We ran r2SCAN meta-GGA on Fe8Co2Pd4CuNi (#139) (remark: doubtful: it includes the strain energy of another functional's geometry) and found that its energy of mixing from Fe4CoPd2Ni and Fe4CoPd2Cu in the P4/mmm structure is -2.065 meV/atom.